Computed values

orthorhombic intermetallic Sc₅HfAl₂ (#55) | r2SCAN | magnetisation 0.24 T | spin polarisation at Fermi level 26 %
Ba2MgZn3Ga4 (P-4m2) | r2SCAN | interband ε2 (3 eV) 12 | interband ε2 (5 eV) 5.1
rhombohedral intermetallic PtAg₄ (#166) | r2SCAN | calculated band gap with spin-orbit coupling 0.00 eV
CaSn2GeTe4 (P2/m) | HSE06 | calculated band gap 0.51 eV